First-principles data

Q: What does BEEF-vdW on rev-vdW-DF2 geometries give for an ordered monolayer of the phosphonic acid C10H6F17O3P (R-PO(OH)2 → RPO3H* + H*, R = 1H,1H,2H,2H-perfluorodecyl, H* on a surface anion) on adsorbate-free α-Al2O3(1-102) (2.05 molecules per square nanometre, with 1 in the computational cell) (remark: this kind of calculation missed its lab check; such changes were mostly too negative)?
A: The coating-induced vacuum level shift without band bending is 0.66 eV.

Task: estimate the rev-vdW-DF2 result for an ordered monolayer of the thiol C11H24OS (R-SH → RS* + ½ H2, R = 11-hydroxyundecyl) on (111) face of bare aluminum (4.15 molecules per square nanometre, with 2 in the computational cell) (remark: this kind of calculation missed its lab check; such changes were mostly too negative; a thicker slab binds a little more weakly).
Answer: coating-induced work function change -0.99 eV

Task: estimate the r2SCAN+rVV10 on rev-vdW-DF2 geometries result for an ordered monolayer of the carboxylic acid C19H38O2 (R-COOH → RCOO* + ½ H2, R = octadecyl) on (110) face of bare tantalum (5.21 molecules per square nanometre, with 2 in the computational cell) (remark: this kind of calculation missed its lab check; such changes were mostly too negative; a carboxylate has bent over, and binds through its carbon too).
Answer: coating-induced work function change -1.54 eV

Q: What does BEEF-vdW on rev-vdW-DF2 geometries give for an ordered monolayer of the phosphonic acid C11H23O3P (R-PO(OH)2 → RPO3H* + H*, R = undec-10-enyl, H* on a surface anion) on unpassivated (10-10) face of wurtzite ZnO (2.39 molecules per square nanometre, with 2 in the computational cell) (remark: this kind of calculation missed its lab check; such changes were mostly too negative; protons moved, so the layer isn't quite the equation's product)?
A: The coating-induced vacuum level shift without band bending is 0.14 eV.

Task: estimate the optB88-vdW on rev-vdW-DF2 geometries result for an ordered monolayer of the phosphonic acid C11H25O4P (R-PO(OH)2 → RPO3H* + H*, R = 11-hydroxyundecyl, H* on a surface anion) on clean AlN(10-10) surface (3.24 molecules per square nanometre, with 1 in the computational cell) (remark: this kind of calculation missed its lab check; such changes were mostly too negative; protons moved, so the layer isn't quite the equation's product).
Answer: coating-induced vacuum level shift without band bending 1.26 eV

Q: What does r2SCAN+rVV10 on rev-vdW-DF2 geometries give for an ordered monolayer of the carboxylic acid C12H24O3 (R-COOH → RCOO* + ½ H2, R = 11-hydroxyundecyl) on (111) face of bare silver (5.56 molecules per square nanometre, with 2 in the computational cell) (remark: this kind of calculation missed its lab check; such changes were mostly too negative)?
A: The coating-induced work function change is 0.49 eV.

Q: What does r2SCAN+rVV10 on rev-vdW-DF2 geometries give for an ordered monolayer of the carboxylic acid C8H8O2 (R-COOH → RCOO* + ½ H2, R = benzyl) on bare RuAl(110) (3.19 molecules per nm², 2 per cell) (remark: this kind of calculation missed its lab check; r2SCAN+rVV10's magnetism here may be an artefact; such changes were mostly too negative; a ring has leant over, and binds through its carbons)?
A: The coating-induced work function change is -1.28 eV.

Q: What does r2SCAN+rVV10 on rev-vdW-DF2 geometries give for an ordered monolayer of the thiol C12H23F3S (R-SH → RS* + H*, R = 12,12,12-trifluorododecyl, H* on a surface anion) on clean rutile TiO2 (110) surface (3.49 molecules per square nanometre, with 2 in the computational cell) (remark: this kind of calculation missed its lab check; sensitive to the slab's thickness; such changes were mostly too negative)?
A: The coating-induced vacuum level shift without band bending is 0.57 eV.

Task: estimate the BEEF-vdW on rev-vdW-DF2 geometries result for an ordered monolayer of the thiol C6H6S (R-SH → RS* + H*, R = phenyl, H* on a surface anion) on clean GaN(10-10) surface (4.06 molecules per square nanometre, with 2 in the computational cell) (remark: this kind of calculation missed its lab check; such changes were mostly too negative).
Answer: coating-induced vacuum level shift without band bending -0.57 eV

Q: What does BEEF-vdW on rev-vdW-DF2 geometries give for an ordered monolayer of the amine C18H39N (R-NH2 → RNH2*, R = octadecyl) on bare tetragonal SrTiO3(001), SrO-ended (3.3 molecules per square nanometre, with 1 in the computational cell) (remark: this kind of calculation missed its lab check; such changes were mostly too negative)?
A: The coating-induced vacuum level shift without band bending is 0.18 eV.